Simulation summary

r²SCAN+SOC run on PdAuCu3 (C2/c, monoclinic) (remark: doubtful: it includes the strain energy of another functional's geometry) finished: ΔEf = -0.11 eV per atom
hybrid DFT (HSE06) run on Zn7Cu (Fmmm) finished: ΔEf = 0.00 eV per atom
RPA@r²SCAN run on Sc3SnO (Pm-3m, cubic) finished: ΔEf = -1.57 eV per atom
DFT (r2SCAN) run on FeNi2Co2Pt4 (Cm, monoclinic) finished: ΔEf = -0.18 eV per atom
SOGGA run on Mn2Co3Ga (P-3m1, trigonal) finished: ΔEf = -0.17 eV per atom
DFT (LDA) run on Cd3Hg2ZnTe6 (Cm, monoclinic) (remark: doubtful: it includes the strain energy of another functional's geometry) finished: ΔEf = -0.20 eV per atom
DFT (r2SCAN) run on W2Mo2Ni (P1) finished: ΔEf = 0.21 eV per atom
rSCAN run on TaW2B4 (Immm, orthorhombic) finished: ΔEf = -0.51 eV per atom
r²SCAN+D3(BJ)-ATM run on IrSnTe4 (P2/m, monoclinic) finished: ΔEf = -0.27 eV per atom
LAK run on In2Al5Sb6As (R3m, rhombohedral) finished: ΔEf = -0.26 eV per atom
DFT (PBEsol) run on NaHg2GaS4 (I-42m, tetragonal) finished: ΔEf = -0.59 eV per atom
DFT (r2SCAN) run on Cd2Be3Te5 (I-4m2, tetragonal) finished: ΔEf = -0.45 eV per atom